Calculated properties

the reaction Al(CH3)2F* → Al(CH3)F* + CH3* on Al/Rh-terminated RhAl(110); harmonic transition-state theory on optB88-vdW//rev-vdW-DF2 (remark: the same calculation in rev-vdW-DF2 missed its lab check on barriers); log10 of the forward rate constant in s⁻¹ (200 °C) 12.5; log10 of the forward rate constant in s⁻¹ (300 °C) 12.5; log10 of the forward rate constant in s⁻¹ (400 °C) 12.6; log10 of the backward rate constant in s⁻¹ (300 °C, per site at unit coverages) 11.0; log10 of the reaction probability per collision from the gas (300 °C) 0.0
•N≡Ga3 center near the interface of Al₂O₃ on Al₀.₂₅Ga₀.₇₅N(0001), 1.2 Å from the Al₂O₃/N-face Al₀.₂₅Ga₀.₇₅N(0001̄) interface (interface 2), on the Al₀.₂₅Ga₀.₇₅N side; TASK (remark: one site in one model; shallow levels aren't counted); stable charge with the Fermi level at the VBM of Al0.25Ga0.75N 0.00 e; stable charge with the Fermi level at the CBM of Al0.25Ga0.75N -1 e
reaction MoCl₂Br₂(g) → MoCl₂Br(g) + Br(g); B2GP-PLYP-D3(BJ)//ωB97X-D3(BJ) (remark: not checked against measurements); bond dissociation energy at 0 K 3.00 eV
Ga₀.₇₅Sc₀.₂₅N:Lu (12.5 cat%), layered hexagonal structure with the layers fixed flat, cell and ions relaxed to zero stress, single Ga₃₀Sc₁₂Lu₆N₄₈ SQS cell; r2SCAN+rVV10; volume per cation site 24.19 Å³; c/a ratio 1.319
gaseous Mo(NtBu)2⁻, anion of: bis(tert-butylimido)molybdenum; ωB97M-V//ωB97X-D3(BJ); ground-state spin multiplicity 4
gas-phase reaction WCl5(NH2Me) → WCl5 + MeNH2; a collision-limit estimate on r2SCAN-D4//PBE0-D3(BJ) (remark: not checked against measurements; spin-orbit coupling is treated only roughly); log10 of an upper bound on the high-pressure rate constant in s⁻¹ (200 °C) 4.4; log10 of an upper bound on the high-pressure rate constant in s⁻¹ (300 °C) 6.8; log10 of an upper bound on the high-pressure rate constant in s⁻¹ (400 °C) 8.5
gas-phase ion-pair formation e⁻ + BEt → B⁻ + C2H5⁺ + e⁻; PBE0-D3(BJ)//ωB97X-D3(BJ) (remark: not checked against measurements); thermochemical threshold energy at 0 K 11.38 eV
bare TiN(100), reaction Ru(EtCp)2 → C14H17Ru* + H* (by C-H scission, on the surface's metal atoms; Ru(EtCp)2 = bis(ethylcyclopentadienyl)ruthenium) at a full inhibitor layer of acetic acid (bound by AcOH → C2H3O2* + ½ H2; 5.6 per nm²), 1.78 nm² cell, gas at 10 Pa; transition-state theory on optB88-vdW//r2SCAN+rVV10 (remark: not checked against measurements; from a constrained structure, not a true saddle; with estimated vibrations); Arrhenius activation energy of the reaction from the adsorbed state (250 °C) 3.05 eV; log10 of the rate constant of the reaction from the adsorbed state in s⁻¹ (250 °C) -15.9; log10 of the reaction probability per collision (250 °C) -28.0
Si(100)-(2×1):H with one H on each dimer atom, etch step (*Si)Si(OH)3 + H2O(g) + NH3(g) → *SiH + NH3(g) + Si(OH)4(g) (H2O breaking the last Si-Si back bond, with NH3 as the proton's relay; once the site has reacted with 2 H2O), 1.18 nm² surface cell; RPBE//r2SCAN+rVV10 (remark: not checked against measurements); co-adsorption energy of both molecules before reaction (negative if bound) -0.45 eV; reaction energy (from the separated reactants to the separated products) -1.63 eV; reaction energy (from the separated reactants to the adsorbed products, before desorption) -1.34 eV; desorption energy of both gaseous products -0.29 eV
m-HfO₂ (001) slab in vacuum (P21/c, 6 cation layers), 2×1 cell, bare, doped with 1 Ti for Hf per 53 Å² cell, dopants in the middle layers; one-shot HSE06 on r2SCAN+rVV10 orbitals and geometries (remark: not checked against measurements; the k-mesh can miss a band edge); ionisation energy (mean of both faces) 8.16 eV; electron affinity (mean of both faces) 3.38 eV; calculated band gap (counting any surface states) 4.78 eV
polar orthorhombic (Pca2_1) HfO₂, Mo on 6.25% of cation sites, compensating cation vacancies on 3.12% of cation sites, at zero stress, single quasirandom Hf₂₉Mo₂O₆₄ supercell without domain walls, tensor axes: 1 long axis, 3 along P (P = 0 in fluorite); r2SCAN meta-GGA (remark: not checked against measurements); elastic constant C11 274 GPa; elastic constant C22 348 GPa; elastic constant C33 350 GPa; elastic constant C23 104 GPa; elastic constant C13 69 GPa; elastic constant C12 94 GPa
model structure 2 for the SiO₂-on-Si(001) system, Si atom (bonded to 1 F at 1.61 Å and 3 Si at 2.31 to 2.42 Å; bonded to the added F; 1.5 Å into the Si from the interface) at an O vacancy with added 2 F (charge 0; 0.4 Å into the amorphous SiO2 from the interface) in a stack; HSE06 ΔSCF (remark: atoms' shifts narrowly missed their lab check; one small model of the interface; the frozen core made Si's shifts 12% too large in test molecules); core-level Si 2p binding-energy shift (relative to the mean line inside the Si without the defect) 1.13 eV
oxygen atom at a regular site near the amorphous SiO₂/amorphous InGaZnO₄ interface, 1.5 Å into the amorphous SiO2 from interface 2, total charge +1, reaction: among the atoms of O-H, a step that breaks Ga-O, Zn-O, Zn-O and O-H and forms Ga-O and O-H; HISS (remark: one path at one site in one model; a more direct path may be much lower; an end point may not be fully relaxed; more than one step, with one saddle converged; the path dips below its start; not checked against measurements); forward barrier 1.20 eV
gaseous AlCl2(dmp), name: dichloro(3-dimethylaminopropyl)aluminium; r2SCAN-D4//ωB97X-D3(BJ) (remark: not checked against measurements; the ion is at best metastable); anion vertical detachment energy 1.55 eV
monolayer MoS2, with one top S in 16 missing, etch step SOCl2(g) → Cl (on 3 Mo) + SOCl (near the surface, with no covalent bond to it) (SOCl2 breaking its S-Cl bond), 1.40 nm² surface cell; r2SCAN+rVV10; Cl-S distance at the transition state (a bond that the reaction breaks) 2.37 Å
Ir in Fm-3m, under a constant hydrostatic pressure of 4 GPa, in tension along [100], other stresses relaxed, stress and strain counted from the hydrostatic state; GGA-PBEsol (remark: past the first instability in r2SCAN); true tensile stress (at 27.5% tensile strain) 56.0 GPa; true tensile stress (at 30% tensile strain) 55.5 GPa; true tensile stress (at 32.5% tensile strain) 54.4 GPa
amorphous InGaO_x (In/Ga = 1/1), Ga atom (neighbours O at 1.84, 1.95, 1.97, 1.98 and 2.02 Å; nearest metal Ga at 2.82 Å; 2.48 Å from the defect) at an O vacancy (charge +2; the missing O was bonded to 1 In and 3 Ga; nearest metals In at 2.0 Å, Ga at 2.3 Å, Ga at 2.5 Å, Ga at 2.6 Å and Ga at 2.9 Å); r2SCAN meta-GGA (remark: not checked against measurements; a learned potential made the glass; without the cell's charged background, about 0.2 eV higher per unit of positive charge; with the core hole its sign may differ); initial-state Ga 1s binding-energy shift (relative to its element's mean in the defect-free film) 0.49 eV; initial-state Ga 1s binding-energy shift (relative to the same atom without the defect) 0.52 eV
zircon-type HfSiO₄, missing oxygen atom, total magnetic moment 1 μB for q = +1 and 0 μB for q = 0; r2SCAN meta-GGA (remark: one charge is never the lowest (negative U); such barriers missed their lab check, and real ones can be far lower); classical capture barrier from the configuration-coordinate curves (electron capture at charge +1) 1.15 eV; Marcus capture barrier (electron capture at charge +1) 0.99 eV; classical capture barrier from the configuration-coordinate curves (hole capture at charge 0) 0.17 eV; Marcus capture barrier (hole capture at charge 0) 0.14 eV
the gas-phase dissociative ionization e⁻ + NHtBu → (CH3)2CNH + CH3⁺ + 2 e⁻, parent molecule: tert-butylaminyl radical; PBE0-D3(BJ)//ωB97X-D3(BJ) (remark: not checked against measurements); thermochemical threshold energy at 0 K 10.67 eV
single Pd atom on S-deficient freestanding monolayer 1T-PtS₂, one S atom removed from the top surface, adsorption site on approach from below; r2SCAN+rVV10 (remark: this method missed its lab check); height above the sheet's mid-plane -2.40 Å
amorphous form of InGaZnO₄, O atom (bonded to 1 In and 2 Ga; 2.13 Å from the defect) at an O vacancy (charge +2; the missing O was bonded to 3 In and 1 Ga; nearest metals In at 2.2 Å, Ga at 2.2 Å, In at 2.4 Å, In at 2.9 Å and Zn at 3.5 Å); r2SCAN meta-GGA (remark: such values missed their lab check; a learned potential made the glass); quadrupole coupling C_Q of ¹⁷O 5.33 MHz; field-gradient asymmetry η 0.46
wurtzite Al₀.₆₇Sc₀.₃₃N(0001) film sandwiched between Ti-terminated TiC(111) electrodes under short-circuit conditions, idealized single-domain stack with sharp interfaces, film of 8 cation planes with minority cations ordered in zigzag chains, its in-plane lattice imposed on TiC (NaCl prototype); r2SCAN+rVV10 (remark: not checked against measurements); lower principal strain of the electrode to fit the film (positive if tensile) 6.6 %; higher principal strain of the electrode to fit the film (positive if tensile) 7.1 %
dissociative electron attachment to gas-phase C₂H₂ yielding H⁻ and C₂H, parent molecule: acetylene; ωB97M-V//ωB97X-D3(BJ) (remark: not checked against measurements); thermochemical threshold energy at 0 K 5.06 eV
free pair of neutral lutetium and platinum atoms, lowest electronic state identified; scalar-relativistic r2SCAN; energy of the next electron configuration found above the lowest (0.45 Å apart) 0.57 eV; energy of the next electron configuration found above the lowest (0.5 Å apart) 0.12 eV; energy of the next electron configuration found above the lowest (0.6 Å apart) 0.77 eV; energy of the next electron configuration found above the lowest (0.8 Å apart) 0.57 eV; energy of the next electron configuration found above the lowest (0.9 Å apart) 0.20 eV; energy of the next electron configuration found above the lowest (1 Å apart) 0.05 eV
the reaction Mo(NH3)Br4* → Mo(HBr)(NH2)Br3* on Mo/N-terminated β-Mo2N(001); harmonic transition-state theory on optB88-vdW//rev-vdW-DF2 (remark: the same calculation in rev-vdW-DF2 missed its lab check on barriers); log10 of the forward rate constant in s⁻¹ (200 °C) -1.7; log10 of the forward rate constant in s⁻¹ (300 °C) 0.7; log10 of the forward rate constant in s⁻¹ (400 °C) 2.3; log10 of the backward rate constant in s⁻¹ (300 °C) 10.2
clean W(110), HfCl4 adsorbed on a full inhibitor layer of butanethiol (bound by BuSH → C4H9* + S* + ½ H2; 2.7 per nm²), 1.48 nm² supercell; transition-state theory on optB88-vdW//r2SCAN+rVV10 (remark: not checked against measurements; with estimated vibrations); Arrhenius activation energy of molecular desorption (250 °C) 0.61 eV; log10 of the rate constant of molecular desorption in s⁻¹ (150 °C) 9.2; log10 of the rate constant of molecular desorption in s⁻¹ (250 °C) 10.6; log10 of the rate constant of molecular desorption in s⁻¹ (350 °C) 11.5
gas-phase reaction ZrCl3(OtBu) → ZrCl3(OH) + Me2C=CH2; ωB97M(2)//PBE0-D3(BJ) (remark: not checked against measurements); activation enthalpy at 298 K (one step) 192.8 kJ/mol
amorphous Si3N4 with 4.3 F and 4.3 NH per nm², etch step (*N)2SiF2 + H2O(g) → (*N)SiF2(OH) + *NH (H2O breaking the Si-N back bond; once the site has reacted with 1 HF), at a site where one Si atom starts bonded to F at 1.58, F at 1.58, N at 1.73, N at 1.74 Å, 1.16 nm² cell; HSE06-D3(BJ)//r2SCAN+rVV10 (remark: r2SCAN+rVV10 missed its lab check on barriers; its edge-sharing tetrahedra may be unusually reactive; one patch of a glass that a learned potential made; one site of one small amorphous model; the surface is metastable, as it has a lower form); activation barrier (from the adsorbed state) 1.51 eV; transition-state energy (relative to the separated reactants) 1.03 eV; reverse barrier 1.66 eV
monoclinic HfO₂ in P2₁/c, carbon atom occupying an oxygen lattice site adjacent to a nitrogen atom occupying an oxygen lattice site, charge +2, spin 1/2, on the O site with 3 Hf at a mean 2.08 Å and the O site with 3 Hf at a mean 2.08 Å, about C1 symmetry, nucleus: N with 1 C at 1.24 Å and 3 Hf at 2.25 to 2.63 Å, part of the defect, 1.24 Å from the atom with the most spin; r2SCAN on HSE06 geometries; quadrupole coupling eQVzz/h of ¹⁴N 2.11 MHz; net spin on the atom (in its Voronoi cell) 0.212 electrons
aluminum nitride (AlN), scandium atom occupying an aluminum lattice site adjacent to hydrogen in an interstitial position, charge +1, Cs symmetry, local vibrational mode: the highest of 3, mainly a stretch of N-H; r2SCAN meta-GGA; isotope shift of the harmonic wavenumber (D in place of the defect's H) -882.4 cm-1; harmonic H/D wavenumber ratio (D in place of the defect's H) 1.370; isotope shift of the harmonic wavenumber (¹⁵N in place of ¹⁴N at an N 1.03 Å from the defect's H) -6.9 cm-1
SiF₄ adsorbed on an α-cristobalite SiO₂(101) slab carrying 4.9 Si-CH₃ per nm², molecular adsorption, coverage 0.61 nm⁻²; ωB97M-V//r2SCAN+rVV10 (remark: not checked against measurements); adsorption energy (negative if bound) -0.24 eV
SO₂ adsorbed on the clean RuAl(110) surface, molecular adsorption, coverage 1.00 nm⁻²; r2SCAN+rVV10; net Bader charge on the adsorbate -0.97 e; work function change on adsorption 0.76 eV